DFT results

According to DFT (r2SCAN), tetragonal PtPd₄Y₅ [P4/mmm] has an ε″ (interband, 0.5 eV) of 6.4, an ε″ (interband, 0.75 eV) of 3.2, an ε″ (interband, 1 eV) of 3.6, an ε″ (interband, 1.25 eV) of 8.1, an ε″ (interband, 1.5 eV) of 12 and an ε″ (interband, 2 eV) of 8.1.
At the DFT (r2SCAN) level, rhombohedral Al₃Pd₄Ca [R3̄m] shows an ε″ (interband, 0.5 eV) of 93, an ε″ (interband, 0.75 eV) of 36, an ε″ (interband, 1 eV) of 19, an ε″ (interband, 1.25 eV) of 13, an ε″ (interband, 1.5 eV) of 13 and an ε″ (interband, 2 eV) of 10.
According to DFT (r2SCAN), orthorhombic Zn₅Au₂La [Immm] has an ε″ (interband, 0.5 eV) of 70, an ε″ (interband, 0.75 eV) of 47, an ε″ (interband, 1 eV) of 39, an ε″ (interband, 1.25 eV) of 31, an ε″ (interband, 1.5 eV) of 29 and an ε″ (interband, 2 eV) of 19.
At the DFT (r2SCAN) level, hexagonal Al₂Cu₃Zr [P6/mmm] shows an ε″ (interband, 0.5 eV) of 69, an ε″ (interband, 0.75 eV) of 47, an ε″ (interband, 1 eV) of 35, an ε″ (interband, 1.25 eV) of 25, an ε″ (interband, 1.5 eV) of 18 and an ε″ (interband, 2 eV) of 13.
At the DFT (r2SCAN) level, A15 IrCr₃ shows an ε″ (interband, 3 eV) of 26 and an ε″ (interband, 5 eV) of 12.
According to DFT (r2SCAN), rhombohedral Ir₃NiY₂ [R3̄m] has an ε″ (interband, 3 eV) of 15 and an ε″ (interband, 5 eV) of 7.9.
At the DFT (r2SCAN) level, HfPt3Al [C2/m] shows an ε″ (interband, 0.5 eV) of 44, an ε″ (interband, 0.75 eV) of 36, an ε″ (interband, 1 eV) of 33, an ε″ (interband, 1.25 eV) of 27, an ε″ (interband, 1.5 eV) of 24 and an ε″ (interband, 2 eV) of 19.
According to DFT (r2SCAN), cubic SnAgLi₂ [F4̄3m] has an ε″ (interband, 3 eV) of 9.5 and an ε″ (interband, 5 eV) of 5.9.